Simulation summary

According to CCSD(T)//PBE0-D3(BJ), the gas-phase reaction [AlHMe2]2 → 2 AlHMe2 (remark: not checked against measurements) has a ΔH_diss(298 K) of 145.0 kJ/mol.

According to DFT-HSE06, As on O's site in HfZrO4 in P21 (an ordered alloy, on the 2a site with 2 Zr + 1 Hf + 1 O neighbours at a mean 2.21 Å, with the pure elements as reservoirs) (remark: not checked against measurements) has a formation energy ΔE_f with the Fermi level at the center of the bandgap of 8.82 eV, a preferred defect charge q with the electron chemical potential at mid-gap of 1 e, a ΔE_f(q = +5) with the Fermi energy at the VBM of -3.96 eV, a ΔE_f(q = +3) with the Fermi energy at the VBM of 0.63 eV, a ΔE_f(q = +1) with the Fermi energy at the VBM of 5.95 eV and a ΔE_f(q = 0) with the Fermi energy at the VBM of 9.25 eV.

According to DFT-r2SCAN, an O vacancy with added NH near the interface of amorphous SiO2 on amorphous InGaZnO4 (model 2) (1.2 Å into the amorphous InGaZnO4 from interface 1) (remark: one site in one model; the defect moves or rebonds away from this site; a nearby site is lower; a lower structure may be missing; not checked against measurements) has an E_pass (N2 and H2 molecular references, < 0 if exothermic) at E_F = E_midgap of amorphous InGaZnO4 of -0.32 eV and an energy of the passivation reaction with NH3 that releases H2 (negative = exothermic), E_F at midgap of amorphous InGaZnO4 of 0.67 eV.

At the ωB97M-V//ωB97X-D3(BJ) level, loss of Cl⁻ from gaseous Sn(SiCl3)Cl3⁻ to give Sn(SiCl3)Cl2 (remark: not checked against measurements) shows a fragmentation energy at 0 K of 2.38 eV.

At the RPBE-D3//r²SCAN+rVV10 level, F2/Si(110):H, with each top-layer Si bonded to a single H (coverage 0.80 per nm², reacted: split into 2 × F (on Si), 1 F-F bond opened) (remark: not checked against measurements) shows an adsorption energy with surface reaction, referenced to the gas-phase molecule (exothermic negative) of -7.05 eV.

At the transition-state theory on optB88-vdW//r²SCAN+rVV10 level, the reaction MoCl5 → MoCl4* + Cl* at a full inhibitor layer of (dimethylamino)trimethylsilane (bound by SiMe3(NMe2) + H* → SiC3H9* + C2H7N; 2.5 per nm²), less one molecule per cell, on amorphous RuO2 film on Ru(0001) bearing 3.8 OH/nm² (model of the native oxide on Ru) (1.57 nm² supercell, gas pressure 10 Pa) (remark: not checked against measurements; its electronic state is in doubt; one patch of a glass that a learned potential made; the product can fall back, so it assumes a further step that takes 1 s; with estimated vibrations) shows a log10(r_net / s⁻¹) per site at 250 °C, competing reactions neglected of -2.3, a log10(r_net / s⁻¹) per site at 400 °C, competing reactions neglected of -3.9 and a log10(r_net / s⁻¹) per site at 550 °C, competing reactions neglected of -5.8.

At the B2GP-PLYP-D3(BJ)//ωB97X-D3(BJ) level, the gas-phase dissociation Mo(O)MeCl → MoOCl + CH3 (remark: not checked against measurements) shows a bond strength (BDE, 0 K) of 2.80 eV.

At the PBE0-D3(BJ)//ωB97X-D3(BJ) level, the reaction AlH2F(g) → AlHF(g) + H(g) (remark: not checked against measurements) shows a bond strength (BDE, 0 K) of 3.37 eV.